reaction Rh(EtCp)(chd)* + O* → Rh(chd)* + cyclo[C(CH2CH3)(O)CHCHCHCH]* on Rh(211), chd: 1,3-cyclohexadiene
functional: harmonic transition-state theory on optB88-vdW//rev-vdW-DF2
remark: the same calculation in rev-vdW-DF2 missed its lab check on barriers; an adsorbate's ring lies on the surface, and has nearly left its metal; a much lower path may exist; only an estimate, as no saddle converged
log10 of the forward rate constant in s⁻¹ (200 °C, per site at unit coverages): -12.8
log10 of the forward rate constant in s⁻¹ (300 °C, per site at unit coverages): -8.2
log10 of the forward rate constant in s⁻¹ (400 °C, per site at unit coverages): -4.9

reaction Ru(CH2CHCHCH2)(PhEt)* → Ru(cyclo[C(CHCH3)CHCHCHCHCH])(CH2CHCHCH2)* + H* on Ru(10-11), PhEt: ethylbenzene
functional: harmonic transition-state theory on RPBE//rev-vdW-DF2
remark: an adsorbate's ring lies on the surface, and has nearly left its metal
log10 of the forward rate constant in s⁻¹ (200 °C): 4.8
log10 of the forward rate constant in s⁻¹ (300 °C): 6.1
log10 of the forward rate constant in s⁻¹ (400 °C): 7.1

the reaction Ir(MeCp)(chd)* → Ir(cyclo[CH2CHCHCHCHCH])(MeCp)* + H* on Ir(211) precovered with 7.7 CO per nm², 1.82 nm² cell, chd: 1,3-cyclohexadiene
functional: harmonic transition-state theory on r2SCAN+rVV10//rev-vdW-DF2
remark: the same calculation in rev-vdW-DF2 missed its lab check on clean surfaces' barriers; an adsorbate's ring lies on the surface, and has nearly left its metal; may be too fast, as any rise to the separated fragments isn't counted
log10 of the forward rate constant in s⁻¹ (200 °C): 13.0
log10 of the forward rate constant in s⁻¹ (300 °C): 13.1
log10 of the forward rate constant in s⁻¹ (400 °C): 13.1

the reaction MoOF4* + Zn* → MoOF3* + ZnF* on Mo(110) precovered with 14.3 Zn per nm², 1.12 nm² cell
functional: harmonic transition-state theory on rev-vdW-DF2
remark: this method missed its lab check on clean surfaces' barriers; the barrier may be too low, as DFT didn't follow the whole path; DFT didn't follow the whole path; may be too fast, as any rise to the separated fragments isn't counted
log10 of the forward rate constant in s⁻¹ (200 °C, per site at unit coverages): 12.1
log10 of the forward rate constant in s⁻¹ (300 °C, per site at unit coverages): 12.2
log10 of the forward rate constant in s⁻¹ (400 °C, per site at unit coverages): 12.3

surface reaction Ru(C2H5)Cl(CO)3_ads → RuCl(CO)3_ads + C2H5_ads at the Al/Ru-terminated (110) surface of RuAl
functional: harmonic transition-state theory on rev-vdW-DF2
remark: this method missed its lab check on barriers; a ligand is bound by another atom than usual
log10 of the forward rate constant in s⁻¹ (200 °C): -3.6
log10 of the forward rate constant in s⁻¹ (300 °C): -0.7
log10 of the forward rate constant in s⁻¹ (400 °C): 1.4

MoCl4* → MoCl3* + Cl* on I-precovered, Si-terminated tetragonal MoSi2(112) (5.6 I/nm²), A = 1.24 nm²
functional: harmonic transition-state theory on RPBE//rev-vdW-DF2
remark: the surface itself rearranges; the layer rearranges into a higher form than its reference, and a lower one may exist; the barrier may be too high, as the path starts above the reactants' lowest state; the saddle has no imaginary mode on a rigid slab; the search may have missed a lower arrangement of the layer; may be too fast, as any rise to the separated fragments isn't counted; the reactant is unbound in this method, so this means little
log10 of the forward rate constant in s⁻¹ (200 °C): 2.2
log10 of the forward rate constant in s⁻¹ (300 °C): 3.9
log10 of the forward rate constant in s⁻¹ (400 °C): 5.1